First-principles data

WZrS3Se (P3m1, trigonal), at a pressure of 2 GPa by MS2 -> DOS near E_F (about ±0.2 eV) 0.268 states/eV per atom
LaBiFe2O6 (R32, rhombohedral) by GGA-PBE -> DOS near E_F (about ±0.2 eV) 0.523 states/eV per atom, spin polarization near the Fermi level -52.77 %, largest single-site spin moment (m_max) 2.807 μB